amorphous In-Ga-O with In:Ga = 1:2, O atom (bonded to 2 In and 1 Ga; 3.31 Å from the defect) at an O vacancy holding two H (charge +2; as one H on metal and a hydroxyl; the missing O was bonded to 3 Ga; nearest metals Ga at 2.0 Å, Ga at 2.1 Å, Ga at 2.3 Å, Ga at 2.8 Å and Ga at 3.1 Å)
functional: r²SCAN
remark: not checked against measurements; a learned potential made the glass; without the cell's charged background, about 0.2 eV higher per unit of positive charge; with the core hole its sign may differ
initial-state O 1s binding-energy shift (relative to its element's mean in the defect-free film): 0.09 eV
initial-state O 1s binding-energy shift (relative to the same atom without the defect): -0.15 eV

amorphous Ga-Zn oxide (Ga:Zn = 2:1), O atom (bonded to 2 Ga and 1 Zn; 3.40 Å from the defect) at an O vacancy holding one H (charge +1; as H on metal; the missing O was bonded to 2 Ga and 1 Zn; nearest metals Ga at 1.7 Å, Zn at 1.8 Å, Ga at 3.0 Å, Zn at 3.3 Å and Ga at 3.5 Å)
functional: r²SCAN
remark: not checked against measurements; a learned potential made the glass; without the cell's charged background, about 0.2 eV higher per unit of positive charge; with the core hole its sign may differ
initial-state O 1s binding-energy shift (relative to its element's mean in the defect-free film): -0.04 eV
initial-state O 1s binding-energy shift (relative to the same atom without the defect): -0.14 eV

amorphous Ga-Zn-O with Ga:Zn = 1:1, O atom (bonded to 1 Ga and 3 Zn; 3.24 Å from the defect) at an O vacancy holding two H (charge 0; as two H on metals; the missing O was bonded to 2 Ga and 1 Zn; nearest metals Ga at 1.8 Å, Ga at 1.9 Å, Zn at 2.4 Å, Zn at 2.6 Å and Ga at 3.4 Å)
functional: r²SCAN
remark: not checked against measurements; a learned potential made the glass; includes a lasting rearrangement of the glass; with the core hole its sign may differ
initial-state O 1s binding-energy shift (relative to its element's mean in the defect-free film): 0.40 eV
initial-state O 1s binding-energy shift (relative to the same atom without the defect): -0.02 eV

In-Ga-Zn oxide (amorphous, 1:4:1 metal atomic ratio), O atom (bonded to 2 Ga and 1 Zn; 3.99 Å from the defect) at an O vacancy holding one H (charge +1; as H on metal; the missing O was bonded to 3 Ga; nearest metals Ga at 1.8 Å, Ga at 2.0 Å, Ga at 2.5 Å, Ga at 3.4 Å and In at 3.6 Å)
functional: r²SCAN
remark: not checked against measurements; a learned potential made the glass; without the cell's charged background, about 0.2 eV higher per unit of positive charge; with the core hole its sign may differ
initial-state O 1s binding-energy shift (relative to its element's mean in the defect-free film): 0.14 eV
initial-state O 1s binding-energy shift (relative to the same atom without the defect): 0.10 eV

amorphous In-Ga-Zn oxide (In:Ga:Zn = 1:1:4), O atom (bonded to 1 Ga and 3 Zn; 3.12 Å from the defect) at an O vacancy (charge 0; the missing O was bonded to 1 In and 3 Zn; nearest metals Zn at 1.5 Å, Zn at 1.6 Å, Zn at 1.6 Å, In at 2.4 Å and Zn at 3.6 Å)
functional: r²SCAN
remark: not checked against measurements; a learned potential made the glass; with the core hole its sign may differ
initial-state O 1s binding-energy shift (relative to its element's mean in the defect-free film): 0.34 eV
initial-state O 1s binding-energy shift (relative to the same atom without the defect): 0.02 eV

amorphous Ga-Zn-O with Ga:Zn = 5:1, O atom (bonded to 2 Ga and 1 Zn; 3.25 Å from the defect) at interstitial H (charge -1; as a hydroxyl; nearest metals Ga at 2.3 Å, Ga at 2.3 Å, Zn at 3.0 Å, Ga at 3.0 Å and Ga at 3.1 Å)
functional: r²SCAN
remark: not checked against measurements; a learned potential made the glass; the structure isn't a minimum in HSE06; metals trap two of the electrons; without the cell's charged background, about 0.2 eV higher per unit of positive charge; with the core hole its sign may differ
initial-state O 1s binding-energy shift (relative to its element's mean in the defect-free film): -0.29 eV
initial-state O 1s binding-energy shift (relative to the same atom without the defect): 0.12 eV

In-Ga-Zn oxide (amorphous, 2:1:3 metal atomic ratio), O atom (bonded to 3 In and 1 Ga; 2.23 Å from the defect) at interstitial H (charge -1; as a hydroxyl; nearest metals Zn at 2.5 Å, Zn at 2.5 Å, In at 2.7 Å, Ga at 2.7 Å and Zn at 3.2 Å)
functional: r²SCAN
remark: not checked against measurements; a learned potential made the glass; it may ionize in a larger cell; metals trap two of the electrons, and in HSE06 such forms are almost never as stable as charge +1; without the cell's charged background, about 0.2 eV higher per unit of positive charge; with the core hole its sign may differ
initial-state O 1s binding-energy shift (relative to its element's mean in the defect-free film): -0.22 eV
initial-state O 1s binding-energy shift (relative to the same atom without the defect): -0.18 eV

In-Ga-Zn oxide (amorphous, 5:1:3 metal atomic ratio), O atom (bonded to 2 In and 1 Zn; 3.90 Å from the defect) at an O vacancy (charge 0; the missing O was bonded to 1 In, 1 Ga and 1 Zn; nearest metals Ga at 1.4 Å, Zn at 1.6 Å, In at 2.1 Å, Zn at 3.3 Å and Zn at 3.4 Å)
functional: r²SCAN
remark: not checked against measurements; a learned potential made the glass; with the core hole its sign may differ
initial-state O 1s binding-energy shift (relative to its element's mean in the defect-free film): -0.08 eV
initial-state O 1s binding-energy shift (relative to the same atom without the defect): -0.01 eV

In-Ga-Zn oxide (amorphous, 3:2:1 metal atomic ratio), O atom (bonded to 4 In; 3.63 Å from the defect) at an O vacancy (charge 0; the missing O was bonded to 3 In and 1 Zn; nearest metals In at 1.9 Å, Zn at 1.9 Å, In at 2.1 Å, In at 3.2 Å and Zn at 3.5 Å)
functional: r²SCAN
remark: not checked against measurements; a learned potential made the glass; it may ionize in a larger cell; with the core hole its sign may differ
initial-state O 1s binding-energy shift (relative to its element's mean in the defect-free film): 0.51 eV
initial-state O 1s binding-energy shift (relative to the same atom without the defect): 0.04 eV

amorphous In-Ga oxide (In:Ga = 2:1), O atom (bonded to 4 In; 3.97 Å from the defect) at an O vacancy holding one H (charge +1; as H on metal; the missing O was bonded to 2 In and 1 Ga; nearest metals Ga at 1.9 Å, In at 2.1 Å, In at 2.7 Å, In at 3.3 Å and In at 3.5 Å)
functional: r²SCAN
remark: not checked against measurements; a learned potential made the glass; without the cell's charged background, about 0.2 eV higher per unit of positive charge; with the core hole its sign may differ
initial-state O 1s binding-energy shift (relative to its element's mean in the defect-free film): 0.44 eV
initial-state O 1s binding-energy shift (relative to the same atom without the defect): -0.02 eV

amorphous In-Zn oxide (In:Zn = 1:3), O atom (bonded to 3 In and 1 Zn; 3.00 Å from the defect) at an O vacancy (charge +2; the missing O was bonded to 2 In and 2 Zn; nearest metals Zn at 2.1 Å, Zn at 2.5 Å, In at 2.5 Å, Zn at 2.9 Å and In at 2.9 Å)
functional: r²SCAN
remark: not checked against measurements; a learned potential made the glass; includes a lasting rearrangement of the glass; without the cell's charged background, about 0.2 eV higher per unit of positive charge; with the core hole its sign may differ
initial-state O 1s binding-energy shift (relative to its element's mean in the defect-free film): 0.20 eV
initial-state O 1s binding-energy shift (relative to the same atom without the defect): -0.09 eV

In-Ga-Zn oxide (amorphous, 1:1:2 metal atomic ratio), O atom (bonded to 3 In and 1 Zn; 3.55 Å from the defect) at an O vacancy (charge 0; the missing O was bonded to 1 In, 1 Ga and 2 Zn; nearest metals Zn at 1.8 Å, In at 1.9 Å, Zn at 1.9 Å, Ga at 2.5 Å and Zn at 3.4 Å)
functional: r²SCAN
remark: not checked against measurements; a learned potential made the glass; with the core hole its sign may differ
initial-state O 1s binding-energy shift (relative to its element's mean in the defect-free film): 0.13 eV
initial-state O 1s binding-energy shift (relative to the same atom without the defect): -0.20 eV

amorphous InGaZnO₄, O atom (bonded to 1 In, 1 Ga and 1 Zn; 3.29 Å from the defect) at an O vacancy holding one H (charge -1; as H on metal; the missing O was bonded to 3 In; nearest metals In at 1.7 Å, In at 1.8 Å, In at 2.2 Å, Zn at 3.1 Å and In at 3.2 Å)
functional: r²SCAN
remark: not checked against measurements; a learned potential made the glass; it may ionize in a larger cell; metals trap two of the electrons, and in HSE06 such forms are almost never as stable as charge +1; without the cell's charged background, about 0.2 eV higher per unit of positive charge; with the core hole its sign may differ
initial-state O 1s binding-energy shift (relative to its element's mean in the defect-free film): -0.39 eV
initial-state O 1s binding-energy shift (relative to the same atom without the defect): -0.38 eV

amorphous In-Ga-Zn oxide (In:Ga:Zn = 2:1:2), O atom (bonded to 1 In, 1 Ga and 1 Zn; 2.68 Å from the defect) at an O vacancy holding two H (charge +2; as one H on metal and a hydroxyl; the missing O was bonded to 1 In, 1 Ga and 1 Zn; nearest metals Ga at 1.7 Å, In at 2.3 Å, Zn at 2.4 Å, In at 3.3 Å and Zn at 3.4 Å)
functional: r²SCAN
remark: not checked against measurements; a learned potential made the glass; without the cell's charged background, about 0.2 eV higher per unit of positive charge; with the core hole its sign may differ
initial-state O 1s binding-energy shift (relative to its element's mean in the defect-free film): 0.27 eV
initial-state O 1s binding-energy shift (relative to the same atom without the defect): -0.10 eV

amorphous Ga₂O₃, O atom (bonded to 3 Ga; 2.63 Å from the defect) at an O vacancy holding one H (charge +1; as H on metal; the missing O was bonded to 3 Ga; nearest metals Ga at 1.7 Å, Ga at 1.9 Å, Ga at 2.3 Å, Ga at 3.0 Å and Ga at 3.7 Å)
functional: r²SCAN
remark: not checked against measurements; a learned potential made the glass; without the cell's charged background, about 0.2 eV higher per unit of positive charge; with the core hole its sign may differ
initial-state O 1s binding-energy shift (relative to its element's mean in the defect-free film): 0.41 eV
initial-state O 1s binding-energy shift (relative to the same atom without the defect): 0.36 eV

amorphous In-Zn-O with In:Zn = 1:2, interstitial H (charge +1)
functional: r²SCAN
remark: not checked against measurements; a learned potential made the glass; without the cell's charged background, about 0.2 eV higher per unit of positive charge; with the core hole its sign may differ; some sites aren't minima in HSE06; some sites include a lasting rearrangement of the glass
initial-state O 1s binding-energy shift (averaged over the O other than a hydroxyl's within 4 Å of the defect, relative to the same atoms without it, mean over 27 sites): 0.08 eV
initial-state O 1s binding-energy shift (averaged over the O other than a hydroxyl's within 4 Å of the defect, relative to the same atoms without it, lowest of 27 sites): -0.20 eV
initial-state O 1s binding-energy shift (averaged over the O other than a hydroxyl's within 4 Å of the defect, relative to the same atoms without it, highest of 27 sites): 0.19 eV

amorphous In₂O₃, O atom (bonded to 4 In; 3.56 Å from the defect) at an O vacancy (charge +2; the missing O was bonded to 4 In; nearest metals In at 2.5 Å, In at 2.5 Å, In at 2.5 Å, In at 2.7 Å and In at 3.5 Å)
functional: r²SCAN
remark: not checked against measurements; a learned potential made the glass; without the cell's charged background, about 0.2 eV higher per unit of positive charge; with the core hole its sign may differ
initial-state O 1s binding-energy shift (relative to its element's mean in the defect-free film): 0.31 eV
initial-state O 1s binding-energy shift (relative to the same atom without the defect): 0.25 eV

amorphous In-Ga-O with In:Ga = 1:5, O atom (bonded to 3 Ga; 2.50 Å from the defect) at an O vacancy (charge 0; the missing O was bonded to 4 Ga; nearest metals Ga at 1.9 Å, Ga at 1.9 Å, Ga at 2.4 Å, Ga at 2.8 Å and Ga at 3.1 Å)
functional: r²SCAN
remark: not checked against measurements; a learned potential made the glass; includes a lasting rearrangement of the glass; with the core hole its sign may differ
initial-state O 1s binding-energy shift (relative to its element's mean in the defect-free film): 0.24 eV
initial-state O 1s binding-energy shift (relative to the same atom without the defect): 0.11 eV

amorphous In-Ga-O with In:Ga = 3:1, O vacancy (charge +2)
functional: r²SCAN
remark: not checked against measurements; a learned potential made the glass; without the cell's charged background, about 0.2 eV higher per unit of positive charge; with the core hole its sign may differ; some sites aren't minima in HSE06; some sites include a lasting rearrangement of the glass
initial-state O 1s binding-energy shift (averaged over the O within 4 Å of the defect, relative to the same atoms without it, mean over 35 sites): 0.18 eV
initial-state O 1s binding-energy shift (averaged over the O within 4 Å of the defect, relative to the same atoms without it, lowest of 35 sites): -0.11 eV
initial-state O 1s binding-energy shift (averaged over the O within 4 Å of the defect, relative to the same atoms without it, highest of 35 sites): 0.48 eV

amorphous Ga-Zn-O with Ga:Zn = 1:2, O atom (bonded to 4 Zn; 2.71 Å from the defect) at interstitial H (charge -1; as H on metal; nearest metals Zn at 1.6 Å, Zn at 1.7 Å, Zn at 2.3 Å, Zn at 2.5 Å and Ga at 2.9 Å)
functional: r²SCAN
remark: not checked against measurements; a learned potential made the glass; usually not the lowest form at this charge; without the cell's charged background, about 0.2 eV higher per unit of positive charge; with the core hole its sign may differ
initial-state O 1s binding-energy shift (relative to its element's mean in the defect-free film): 0.12 eV
initial-state O 1s binding-energy shift (relative to the same atom without the defect): 0.23 eV

In-Ga-Zn oxide (amorphous, 3:1:1 metal atomic ratio), O atom (bonded to 2 In and 2 Ga; 3.39 Å from the defect) at an O vacancy holding two H (charge +2; as one H on metal and a hydroxyl; the missing O was bonded to 4 In; nearest metals In at 2.1 Å, In at 2.5 Å, In at 2.6 Å, In at 3.1 Å and In at 3.7 Å)
functional: r²SCAN
remark: not checked against measurements; a learned potential made the glass; without the cell's charged background, about 0.2 eV higher per unit of positive charge; with the core hole its sign may differ
initial-state O 1s binding-energy shift (relative to its element's mean in the defect-free film): 0.43 eV
initial-state O 1s binding-energy shift (relative to the same atom without the defect): 0.02 eV

amorphous In-Zn oxide (In:Zn = 5:1), O atom (bonded to 2 In and 2 Zn; 3.31 Å from the defect) at an O vacancy holding one H (charge -1; as H on metal; the missing O was bonded to 4 In; nearest metals In at 1.9 Å, In at 2.0 Å, In at 2.3 Å, In at 2.9 Å and Zn at 3.7 Å)
functional: r²SCAN
remark: not checked against measurements; a learned potential made the glass; it may ionize in a larger cell; metals trap two of the electrons, and in HSE06 such forms are almost never as stable as charge +1; without the cell's charged background, about 0.2 eV higher per unit of positive charge; with the core hole its sign may differ
initial-state O 1s binding-energy shift (relative to its element's mean in the defect-free film): 0.37 eV
initial-state O 1s binding-energy shift (relative to the same atom without the defect): -0.01 eV

In-Ga-Zn oxide (amorphous, 1:3:6 metal atomic ratio), O atom (bonded to 2 Ga and 2 Zn; 3.42 Å from the defect) at interstitial H (charge +1; as a hydroxyl; nearest metals Zn at 2.3 Å, Ga at 2.5 Å, Ga at 2.6 Å, Zn at 2.7 Å and Ga at 3.1 Å)
functional: r²SCAN
remark: not checked against measurements; a learned potential made the glass; without the cell's charged background, about 0.2 eV higher per unit of positive charge; with the core hole its sign may differ
initial-state O 1s binding-energy shift (relative to its element's mean in the defect-free film): 1.17 eV
initial-state O 1s binding-energy shift (relative to the same atom without the defect): 0.52 eV

In-Ga-Zn oxide (amorphous, 10:1:1 metal atomic ratio), O atom (bonded to 3 In and 1 Ga; to 3 In without the defect; 3.52 Å from the defect) at interstitial H (charge +1; as a hydroxyl; nearest metals Ga at 2.4 Å, In at 2.6 Å, In at 2.8 Å, In at 2.9 Å and Zn at 3.2 Å)
functional: r²SCAN
remark: not checked against measurements; a learned potential made the glass; includes a lasting rearrangement of the glass; without the cell's charged background, about 0.2 eV higher per unit of positive charge; with the core hole its sign may differ
initial-state O 1s binding-energy shift (relative to its element's mean in the defect-free film): 0.35 eV
initial-state O 1s binding-energy shift (relative to the same atom without the defect): 0.36 eV